Sn2TeS2 in #12 by rVV10 (remark: doubtful: the cell and its end members may not have kept one structure) => excess enthalpy over a mechanical mixture of P-3m1 Sn2Te3 and P-3m1 Sn2S3 4.530 meV per atom